We ran r²SCAN+rVV10 with HSE06 band edges on Lu2O3(110) with a Dy2O3(110) overlayer (remark: 4f levels left out) and found that its valence offset (film less substrate) is -0.20 eV and its conduction offset (film less substrate) is -0.42 eV. When a crystalline Ta3Zr/a-HfO2 gate stack, with 2 interfacial O atoms per nm² is calculated with r2SCAN (remark: a learned potential made the glass; this method failed its lab check), the effective work function is 3.678 eV. We ran r²SCAN+rVV10 with HSE06 band edges on a TiN(110) contact to ML α-In2Se3 (octahedral In down) (remark: the sheet didn't stay whole; this method failed a lab check: a barrier's change between two contacts, against spectra) and found that its electron barrier is -0.056 eV and its hole barrier is 1.594 eV. When a Co2MnGe(110)/YScO3(001) stack is calculated with r²SCAN+rVV10, the shortest distance across is 1.91 Å and the interface dipole is 1.27 eV.